{"formula": "the aqueous cleavage of the Si-O bond of Si(OH)2F-OSi(OH)3 (a cluster model of SiO2) by H3PO4", "case": "no further explicit waters, etchant at 1 mol/L, associative path", "xc": "ωB97M-V/SMD//B3LYP-D4", "remark": "this method missed its lab check", "ΔEel(separated reactants → reactant complex) [kJ/mol]": -66.5, "electronic energy of the first transition state (Si-O bond formation) relative to the separated reactants [kJ/mol]": -41.5, "electronic energy of the first intermediate (adduct) relative to the separated reactants [kJ/mol]": -42.5, "electronic energy change from the isolated reactants to transition state 2 (hydrogen transfer) [kJ/mol]": 1.4, "ΔE_elec of INT2 (adduct) vs. separated reactants [kJ/mol]": -13.1, "electronic energy of the silicon–oxygen bond cleavage transition state (TS3) referenced to the infinitely separated reactants [kJ/mol]": -10.5}
{"formula": "cleavage of the Ge–Si bond by HF in water for the GeH2(SiH3)-SiH3 cluster model of SiGe", "case": "4 additional explicit water molecules, 1 M etchant, direct pathway without adduct formation", "xc": "ωB97M-V/SMD//B3LYP-D4", "remark": "this method missed its lab check", "ΔEel(separated reactants → reactant complex) [kJ/mol]": -21.7, "electronic energy of the transition state relative to the separated reactants, Ge-F forms, Ge-Si breaks and 4 H transfers [kJ/mol]": 130.8, "ΔE_elec of the product complex vs. separated reactants [kJ/mol]": -29.3}
{"formula": "HF-induced Ge–N bond rupture in the oxidized germanium nitride surface model GeF3-NHGe(OH)3 under aqueous conditions", "case": "associative pathway, 3 additional explicit waters, etchant concentration 1 mol/L", "xc": "ωB97M-V/SMD//B3LYP-D4", "remark": "this method missed its lab check", "ΔEel(separated reactants → reactant complex) [kJ/mol]": -39.8, "electronic energy of the first saddle point (Ge–O bond making with H transfer) relative to the separated-reactant asymptote [kJ/mol]": -32.8, "electronic energy of the first intermediate (adduct) relative to the separated reactants [kJ/mol]": -76.5, "electronic energy change from the isolated reactants to transition state 2 (hydrogen transfer) [kJ/mol]": -58.7, "ΔE_elec of INT2 (adduct) vs. separated reactants [kJ/mol]": -60.9, "E_rel of TS3 (2 H transfers, electronic energy, zero at isolated reactants) [kJ/mol]": -58.6}
{"formula": "hydrolysis of the Ta–O bond in the Ta2O5 cluster model TaO(OH)2-OTaO(OH)2 by H2O in aqueous solution", "case": "+2 explicit H2O, pure H2O, hydrolysis", "xc": "ωB97M-V/SMD//B3LYP-D4", "remark": "this method missed its lab check; includes the metal's uptake of water; the metal may hold too few waters; forms with a further bridge, which can be much lower, were left out", "ΔEel(separated reactants → reactant complex) [kJ/mol]": -132.5, "electronic barrier to Ta–O bond scission measured from the separated reactants [kJ/mol]": -75.0, "ΔE_elec of the product complex vs. separated reactants [kJ/mol]": -77.8}
{"formula": "attack of aqueous OH⁻ that breaks the Si–Si bond of the Si cluster model SiH3-SiH3", "case": "associative pathway, 6 additional explicit waters, etchant concentration 1 mol/L", "xc": "ωB97M-V/SMD//B3LYP-D4", "remark": "this method missed its lab check", "ΔEel(separated reactants → reactant complex) [kJ/mol]": -15.4, "electronic energy of the first saddle point (Si–O bond making with H transfer) relative to the separated-reactant asymptote [kJ/mol]": -2.4, "electronic energy of the first intermediate (adduct) relative to the separated reactants [kJ/mol]": -18.2, "electronic energy at the second saddle point (breaking Si···Si bond) with the separated reactants taken as zero [kJ/mol]": -9.8, "INT2 electronic energy relative to infinitely separated reactants (bond broken, new substituent on the central atom) [kJ/mol]": -27.9, "E_elec(TS3, H transfer) − ΣE_elec(isolated reactants) [kJ/mol]": -17.9}
{"formula": "the aqueous cleavage of the Si-N bond of SiF3-NHBH2 (a cluster model of SiBN) by water (helped by H3PO4)", "case": "3 further explicit waters, etchant at 1 mol/L, associative path", "xc": "ωB97M-V/SMD//B3LYP-D4", "remark": "this method missed its lab check", "ΔEel(separated reactants → reactant complex) [kJ/mol]": -29.9, "electronic energy of the first intermediate (adduct) relative to the separated reactants [kJ/mol]": -38.5, "electronic energy change from the isolated reactants to transition state 2 (hydrogen transfer) [kJ/mol]": -38.0, "ΔE_elec of INT2 (adduct) vs. separated reactants [kJ/mol]": -42.7, "E_elec(TS3, H transfer) − ΣE_elec(isolated reactants) [kJ/mol]": 5.9, "electronic energy of adduct INT3 minus the sum of the electronic energies of the isolated reactants [kJ/mol]": -38.8}
{"formula": "aq. ClO⁻ oxidation of Si(SiH3)2F-SiH3 (Si-Si bond, Si cluster model)", "case": "stepwise oxidation mechanism, 3 additional explicit waters, etchant concentration 1 mol/L", "xc": "ωB97M-V/SMD//B3LYP-D4", "remark": "this method missed its lab check", "ΔEel(separated reactants → reactant complex) [kJ/mol]": -41.9, "E_elec rel. to isolated reactants (INT, adduct) [kJ/mol]": -72.1, "electronic energy of the second transition state relative to the separated reactants (Si-O forms, Si-Si breaks and O-Cl breaks) [kJ/mol]": -39.3, "ΔE_elec of the product complex vs. separated reactants [kJ/mol]": -565.7}
{"formula": "aqueous reaction Si(NH2)3-NH2 + F⁻ (Si–N cleavage, SiN_x cluster model)", "case": "associative pathway, 4 additional explicit waters, etchant concentration 1 mol/L", "xc": "ωB97M-V/SMD//B3LYP-D4", "remark": "this method missed its lab check", "ΔEel(separated reactants → reactant complex) [kJ/mol]": -44.9, "electronic energy of the first transition state (Si-F bond formation) relative to the separated reactants [kJ/mol]": -13.7, "electronic energy of the first intermediate (adduct) relative to the separated reactants [kJ/mol]": -29.3, "electronic energy change from the isolated reactants to transition state 2 (hydrogen transfer) [kJ/mol]": -18.1, "ΔE_elec of INT2 (adduct) vs. separated reactants [kJ/mol]": -43.8, "electronic energy of adduct INT3 minus the sum of the electronic energies of the isolated reactants [kJ/mol]": -43.8}
{"formula": "the aqueous cleavage of the Si-B bond of SiF3-BH3⁻ (a cluster model of boron-doped silicon) by HF2⁻", "case": "3 further explicit waters, etchant at 1 mol/L, associative path", "xc": "ωB97M-V/SMD//B3LYP-D4", "remark": "this method missed its lab check; continuum solvation is poor at so high a charge", "ΔEel(separated reactants → reactant complex) [kJ/mol]": -16.2, "electronic energy of the first saddle point (Si–F bond making with H transfer) relative to the separated-reactant asymptote [kJ/mol]": 6.0, "electronic energy of the first intermediate (adduct) relative to the separated reactants [kJ/mol]": -1.0, "electronic energy change from the isolated reactants to transition state 2 (hydrogen transfer) [kJ/mol]": 50.7, "ΔE_elec of INT2 (adduct) vs. separated reactants [kJ/mol]": -52.2, "electronic energy of the silicon–boron bond cleavage transition state (TS3) referenced to the infinitely separated reactants [kJ/mol]": -24.0}
{"formula": "Ge-Ge bond cleavage in GeH2(GeH3)-GeH3 (a cluster model of germanium) by HF2⁻ in aqueous solution", "case": "no explicit water beyond the model, etchant concentration 1 mol·L⁻¹, direct mechanism, no adduct formed", "xc": "ωB97M-V/SMD//B3LYP-D4", "remark": "this method missed its lab check; with so few waters the separated reactants lie too high, so the etchant seems too reactive", "ΔEel(separated reactants → reactant complex) [kJ/mol]": -6.0, "electronic energy of the first transition state relative to the separated reactants (Ge-F forms and Ge-Ge breaks) [kJ/mol]": 94.9, "Eel(INT, bond broken, new group on the center) − Eel(separated reactants) [kJ/mol]": 91.9, "electronic energy change from the isolated reactants to transition state 2 (hydrogen transfer) [kJ/mol]": 103.5, "ΔE_elec of the product complex vs. separated reactants [kJ/mol]": -5.0}
{"formula": "cleavage of the Mo–O bond by aqueous HF2⁻ in the MoO2(OH)-OMoO2OH cluster model of MoO3", "case": "3 added explicit waters, c(etchant) = 1 mol/L, via initial addition of the new group to the metal", "xc": "ωB97M-V/SMD//B3LYP-D4", "remark": "this method missed its lab check; includes the metal's uptake of water; the metal may hold too few waters; forms with a further bridge, which can be much lower, were left out", "ΔEel(separated reactants → reactant complex) [kJ/mol]": -97.6, "electronic energy of the first intermediate (bond intact, new non-water ligand on the metal) relative to the separated reactants [kJ/mol]": -120.4, "electronic energy of the molybdenum–oxygen bond cleavage transition state (TS3) referenced to the infinitely separated reactants [kJ/mol]": -102.6}
{"formula": "cleavage of the Si–N bond by aqueous OH⁻ in the SiF3-NHBH2 cluster model of SiBN", "case": "associative pathway, 3 additional explicit waters, etchant concentration 1 mol/L", "xc": "ωB97M-V/SMD//B3LYP-D4", "remark": "this method missed its lab check", "ΔEel(separated reactants → reactant complex) [kJ/mol]": -39.6, "electronic energy of the first saddle point (Si–O bond making with H transfer) relative to the separated-reactant asymptote [kJ/mol]": -30.3, "E_elec rel. to isolated reactants (INT, adduct) [kJ/mol]": -149.6, "electronic energy of TS2 (Si–N bond cleavage and 2 H transfers) relative to separated reactants [kJ/mol]": -43.0, "ΔE_elec of the product complex vs. separated reactants [kJ/mol]": -197.9}
{"formula": "scission of the Si-O bond of Si(C2H5)(CH3)2-OSiH3 by water in aqueous medium, with Si(C2H5)(CH3)2-OSiH3 a cluster model of a silylated oxide or low-k film", "case": "adduct-free direct route in pure H₂O, 3 explicit waters in addition to the reactants", "xc": "ωB97M-V/SMD//B3LYP-D4", "remark": "this method missed its lab check", "ΔEel(separated reactants → reactant complex) [kJ/mol]": -27.0, "electronic energy of the transition state relative to the separated reactants (Si-O forms and Si-O breaks) [kJ/mol]": 98.0, "ΔE_elec of the product complex vs. separated reactants [kJ/mol]": -15.8}
{"formula": "GeH3–SiH3 + H2O (aqueous Ge–Si cleavage assisted by NH3, SiGe cluster model)", "case": "3 additional explicit water molecules, 1 M etchant, direct pathway without adduct formation", "xc": "ωB97M-V/SMD//B3LYP-D4", "remark": "this method missed its lab check", "ΔEel(separated reactants → reactant complex) [kJ/mol]": -21.6, "Eel(INT, bond broken, new group on the center) − Eel(separated reactants) [kJ/mol]": 84.5, "electronic energy change from the isolated reactants to transition state 2 (hydrogen transfer) [kJ/mol]": 107.0, "ΔE_elec of the product complex vs. separated reactants [kJ/mol]": -16.6}
{"formula": "Si-Si bond cleavage in Si(SiH3)F2-SiH3 (a cluster model of silicon) by HF2⁻ in aqueous solution", "case": "1 explicit waters beyond the reactants, c(etchant) = 1 mol/L, associative", "xc": "ωB97M-V/SMD//B3LYP-D4", "remark": "this method missed its lab check; with so few waters the separated reactants lie too high, so the etchant seems too reactive", "ΔEel(separated reactants → reactant complex) [kJ/mol]": -29.4, "electronic energy of the first intermediate (adduct) relative to the separated reactants [kJ/mol]": -63.6, "electronic energy at the second saddle point (breaking Si···Si bond) with the separated reactants taken as zero [kJ/mol]": -3.7, "INT2 electronic energy relative to infinitely separated reactants (bond broken, new substituent on the central atom) [kJ/mol]": -9.5, "electronic energy of the third transition state relative to the separated reactants (Si-F forms and 2 H transfers) [kJ/mol]": -4.2, "ΔE_elec of the product complex vs. separated reactants [kJ/mol]": -203.4}
{"formula": "breaking by F⁻ in the presence of NH4⁺, in water, of the Si-Si bond of an edge Si(OH)F-Si on a ten-atom silicon cage capped with H (a (100)-face cluster model of silicon)", "case": "3 extra explicit H2O, [preassociated etchant] = 1 M, associative mechanism", "xc": "ωB97M-V/SMD//B3LYP-D4", "remark": "this method missed its lab check", "ΔEel(separated reactants → reactant complex) [kJ/mol]": -48.8, "electronic energy of the first transition state (Si-F bond formation) relative to the separated reactants [kJ/mol]": -55.5, "electronic energy of the first intermediate (adduct) relative to the separated reactants [kJ/mol]": -75.7, "electronic energy at the second saddle point (breaking Si···Si bond) with the separated reactants taken as zero [kJ/mol]": -41.0, "INT2 electronic energy relative to infinitely separated reactants (bond broken, new substituent on the central atom) [kJ/mol]": -42.8, "E_elec(TS3, H transfer) − ΣE_elec(isolated reactants) [kJ/mol]": -31.4}
{"formula": "Si-Si bond cleavage in Si(SiH3)2(OH)-SiH3 (a cluster model of silicon) by OH⁻ in aqueous solution", "case": "associative pathway, 2 additional explicit waters, etchant concentration 1 mol/L", "xc": "ωB97M-V/SMD//B3LYP-D4", "remark": "this method missed its lab check", "ΔEel(separated reactants → reactant complex) [kJ/mol]": -80.7, "electronic energy of the first saddle point (Si–O bond making with H transfer) relative to the separated-reactant asymptote [kJ/mol]": -36.5, "electronic energy of the first intermediate (adduct) relative to the separated reactants [kJ/mol]": -66.8, "electronic energy at the second saddle point (breaking Si···Si bond) with the separated reactants taken as zero [kJ/mol]": -39.8, "INT2 electronic energy relative to infinitely separated reactants (bond broken, new substituent on the central atom) [kJ/mol]": -67.8, "E_elec(TS3, H transfer) − ΣE_elec(isolated reactants) [kJ/mol]": -55.6}
{"formula": "the aqueous cleavage of the Ga-O bond of Ga(OH)2(H2O)-OGa(OH)2(H2O) (a cluster model of Ga2O3) by oxalic acid", "case": "3 further explicit waters, etchant at 1 mol/L, a path on which the metal first binds the new group", "xc": "ωB97M-V/SMD//B3LYP-D4", "remark": "this method missed its lab check; includes the metal's uptake of water; the metal may hold too few waters; forms with a further bridge, which can be much lower, were left out", "ΔEel(separated reactants → reactant complex) [kJ/mol]": -127.4, "electronic energy of the first transition state (Ga-O bond formation) relative to the separated reactants [kJ/mol]": -115.9, "electronic energy of the first intermediate (bond intact, new non-water ligand on the metal) relative to the separated reactants [kJ/mol]": -135.8, "ΔE_elec of the product complex vs. separated reactants [kJ/mol]": -161.0}
{"formula": "splitting of the Si–N linkage of Si(NH2)2(OH)-NH2 (a molecular model of silicon nitride) by a pair of HF molecules in aqueous media", "case": "3 extra explicit H2O, [preassociated etchant] = 1 M, associative mechanism", "xc": "ωB97M-V/SMD//B3LYP-D4", "remark": "this method missed its lab check", "ΔEel(separated reactants → reactant complex) [kJ/mol]": -76.4, "electronic energy of the first transition state (Si-F bond formation) relative to the separated reactants [kJ/mol]": -64.6, "electronic energy of the first intermediate (adduct) relative to the separated reactants [kJ/mol]": -128.7, "electronic energy change from the isolated reactants to transition state 2 (hydrogen transfer) [kJ/mol]": -124.7, "ΔE_elec of INT2 (adduct) vs. separated reactants [kJ/mol]": -173.8, "electronic energy of the silicon–nitrogen bond cleavage transition state (TS3) referenced to the infinitely separated reactants [kJ/mol]": -114.8}
{"formula": "the aqueous cleavage of the Ge-Si bond of GeH3-SiH3 (a cluster model of SiGe) by HF with H3O⁺", "case": "3 further explicit waters, etchant at 1 mol/L, its parts already together, direct path with no adduct", "xc": "ωB97M-V/SMD//B3LYP-D4", "remark": "this method missed its lab check", "ΔEel(separated reactants → reactant complex) [kJ/mol]": -18.8, "electronic energy of the transition state relative to the separated reactants, Ge-F forms, Ge-Si breaks and 3 H transfers [kJ/mol]": 143.9, "ΔE_elec of the product complex vs. separated reactants [kJ/mol]": -40.3}
{"formula": "aqueous oxidation of the Ge-Ge bond of GeH-Ge at a corner of a ten-atom cage cut from germanium and capped with H, as on a (111) face (a cluster model of germanium) by HO2⁻", "case": "stepwise oxidation mechanism, 3 additional explicit waters, etchant concentration 1 mol/L", "xc": "ωB97M-V/SMD//B3LYP-D4", "remark": "this method missed its lab check", "ΔEel(separated reactants → reactant complex) [kJ/mol]": -32.7, "ΔE_elec(IM), bond not yet cleaved, referenced to separated reactants [kJ/mol]": 45.8, "ΔEel of the second saddle point vs. separated reactants, Ge-O forms, Ge-Ge breaks, O-O breaks and H transfer [kJ/mol]": 60.0, "ΔE_elec of the product complex vs. separated reactants [kJ/mol]": -351.5}
{"formula": "aqueous-phase reaction in which H2SO5 oxidizes the Ge-H bond of a Ge(SiH3)3-H cluster used to model SiGe", "case": "+3 explicit H2O, [preassociated etchant] = 1 M, one-step oxidation", "xc": "ωB97M-V/SMD//B3LYP-D4", "remark": "this method missed its lab check", "ΔEel(separated reactants → reactant complex) [kJ/mol]": -19.1, "ΔE_elec of the product complex vs. separated reactants [kJ/mol]": -423.8}
{"formula": "splitting of the Si–N linkage of Si(OH)3-NHSi(OH)3 (a molecular model of silicon nitride) by a pair of HF molecules in aqueous media", "case": "3 extra explicit H2O, [preassociated etchant] = 1 M, associative mechanism", "xc": "ωB97M-V/SMD//B3LYP-D4", "remark": "this method missed its lab check", "ΔEel(separated reactants → reactant complex) [kJ/mol]": -55.2, "ΔE_elec of TS1 (Si–F formation, 2 H transfers) vs. separated reactants [kJ/mol]": -38.5, "E_elec rel. to isolated reactants (INT, adduct) [kJ/mol]": -96.4, "electronic energy of TS2 (Si-N bond cleavage) relative to the separated reactants [kJ/mol]": -82.7, "ΔE_elec of the product complex vs. separated reactants [kJ/mol]": -130.9}
{"formula": "aqueous cleavage of the Si-O bond of Si(OH)2-O in the ring Si(OH)2O(SiH2O)4 (a cluster model of SiO2) by F⁻ with NH4⁺", "case": "3 extra explicit H2O, [preassociated etchant] = 1 M, associative mechanism", "xc": "ωB97M-V/SMD//B3LYP-D4", "remark": "this method missed its lab check", "ΔEel(separated reactants → reactant complex) [kJ/mol]": -66.1, "electronic energy of the first transition state (Si-F bond formation) relative to the separated reactants [kJ/mol]": -42.7, "E_elec rel. to isolated reactants (INT, adduct) [kJ/mol]": -60.6, "electronic energy of TS2 (Si-O bond cleavage) relative to the separated reactants [kJ/mol]": -21.0, "ΔE_elec of the product complex vs. separated reactants [kJ/mol]": -43.4}
{"formula": "Si–O bond cleavage in Si(OSiH3)3-OSiH3 (SiO2 cluster model) by HO2⁻ in aqueous solution with the anion's O–O bond left intact", "case": "associative pathway, 3 additional explicit waters, etchant concentration 1 mol/L", "xc": "ωB97M-V/SMD//B3LYP-D4", "remark": "this method missed its lab check", "ΔEel(separated reactants → reactant complex) [kJ/mol]": -31.9, "electronic energy of the first transition state (Si-O bond formation) relative to the separated reactants [kJ/mol]": -36.0, "E_elec rel. to isolated reactants (INT, adduct) [kJ/mol]": -78.3, "electronic energy of TS2 (Si-O bond cleavage and H transfer) relative to the separated reactants [kJ/mol]": -23.2, "ΔE_elec of the product complex vs. separated reactants [kJ/mol]": -50.2}
{"formula": "aqueous Y(OH)F(H2O)-OY(OH)2(H2O) + H2O2 reaction (Y–O cleaved, etchant O–O bond preserved, Y2O3 cluster model)", "case": "3 added explicit waters, c(etchant) = 1 mol/L, via initial addition of the new group to the metal", "xc": "ωB97M-V/SMD//B3LYP-D4", "remark": "this method missed its lab check; includes the metal's uptake of water; the metal may hold too few waters; forms with a further bridge, which can be much lower, were left out", "ΔEel(separated reactants → reactant complex) [kJ/mol]": -155.4, "electronic energy of the first saddle point (Y–O bond making with H transfer) relative to the separated-reactant asymptote [kJ/mol]": -142.4}
{"formula": "H2F3⁻-mediated Si–O bond scission in [Si(OH)3–OB(OH)3]⁻ (borosilicate glass cluster model) in water", "case": "associative pathway, 3 additional explicit waters, etchant concentration 1 mol/L", "xc": "ωB97M-V/SMD//B3LYP-D4", "remark": "this method missed its lab check; continuum solvation is poor at so high a charge", "ΔEel(separated reactants → reactant complex) [kJ/mol]": -81.4, "electronic energy of the first transition state (Si-F bond formation) relative to the separated reactants [kJ/mol]": -47.6, "electronic energy of the first intermediate (adduct) relative to the separated reactants [kJ/mol]": -54.8, "electronic energy change from the isolated reactants to transition state 2 (hydrogen transfer) [kJ/mol]": -48.8, "ΔE_elec of INT2 (adduct) vs. separated reactants [kJ/mol]": -79.4, "electronic energy of the silicon–oxygen bond cleavage transition state (TS3) referenced to the infinitely separated reactants [kJ/mol]": -74.8}
{"formula": "the aqueous cleavage of the Si-C bond of SiF3-C(SiH3)3 (a cluster model of SiC or SiCO) by HF2⁻", "case": "3 further explicit waters, etchant at 1 mol/L, associative path", "xc": "ωB97M-V/SMD//B3LYP-D4", "remark": "this method missed its lab check", "ΔEel(separated reactants → reactant complex) [kJ/mol]": -17.2, "electronic energy of the first intermediate (adduct) relative to the separated reactants [kJ/mol]": -72.9, "second-TS electronic energy referenced to the separated reactants, Si-F forms and H transfer [kJ/mol]": -63.0, "ΔE_elec of INT2 (adduct) vs. separated reactants [kJ/mol]": -87.6, "electronic energy of the third intermediate relative to the separated reactants, with the bond broken and a new group on the center [kJ/mol]": 5.5, "electronic energy of transition state 4 (2 H transfers) vs. separated reactants [kJ/mol]": 4.3}
{"formula": "the aqueous oxidation of the Si-Si bond of SiF3-Si(OH)3 (a cluster model of silicon) by peracetic acid", "case": "3 further explicit waters, etchant at 1 mol/L, multistep oxidation", "xc": "ωB97M-V/SMD//B3LYP-D4", "remark": "this method missed its lab check", "ΔEel(separated reactants → reactant complex) [kJ/mol]": -53.5, "electronic energy of the first saddle point (Si–O bond making with H transfer) relative to the separated-reactant asymptote [kJ/mol]": -34.4, "E_elec rel. to isolated reactants (INT, adduct) [kJ/mol]": -56.8, "ΔEel of the second saddle point vs. separated reactants, Si-O forms, Si-Si breaks, O-O breaks and H transfer [kJ/mol]": -32.4, "ΔE_elec of the product complex vs. separated reactants [kJ/mol]": -645.1}
{"formula": "the aqueous cleavage of the Zr-O bond of Zr(OH)3-OZr(OH)3 (a cluster model of ZrO2) by F⁻", "case": "no further explicit waters, etchant at 1 mol/L, a path on which the metal first binds the new group", "xc": "ωB97M-V/SMD//B3LYP-D4", "remark": "this method missed its lab check; includes the metal's uptake of water; the metal may hold too few waters; with so few waters the separated reactants lie too high, so the etchant seems too reactive; forms with a further bridge, which can be much lower, were left out", "ΔEel(separated reactants → reactant complex) [kJ/mol]": -71.9, "electronic energy of the first transition state (Zr-F bond formation) relative to the separated reactants [kJ/mol]": -66.4, "electronic energy of the pre-cleavage intermediate bearing a new non-water ligand on the metal, referenced to the free reactants [kJ/mol]": -136.3, "electronic energy of TS2 (Zr-O bond cleavage) relative to the separated reactants [kJ/mol]": -51.5, "ΔE_elec of the product complex vs. separated reactants [kJ/mol]": -52.0}
{"formula": "aqueous cleavage of the Si-O bond of Si(CH3)2-O in the ring Si(CH3)2O(SiH2O)3 (a cluster model of a low-k organosilicate) by HF with H3O⁺", "case": "microsolvated by 3 additional H2O, c(preassociated etchant) = 1 mol/L, direct path without an adduct", "xc": "ωB97M-V/SMD//B3LYP-D4", "remark": "this method missed its lab check", "ΔEel(separated reactants → reactant complex) [kJ/mol]": -38.4, "electronic energy of the transition state relative to the separated reactants, Si-F forms, Si-O breaks and 3 H transfers [kJ/mol]": 23.0, "ΔE_elec of the product complex vs. separated reactants [kJ/mol]": -53.9}
{"formula": "the aqueous cleavage of the Si-O bond of Si(CH3)2-O in the ring Si(CH3)2O(SiH2O) (a cluster model of a low-k organosilicate) by OH⁻", "case": "3 further explicit waters, etchant at 1 mol/L, direct path with no adduct", "xc": "ωB97M-V/SMD//B3LYP-D4", "remark": "this method missed its lab check", "ΔEel(separated reactants → reactant complex) [kJ/mol]": -21.8, "electronic energy of the transition state relative to the separated reactants (Si-O forms, Si-O breaks and H transfer) [kJ/mol]": -22.6, "ΔE_elec of the product complex vs. separated reactants [kJ/mol]": -169.9}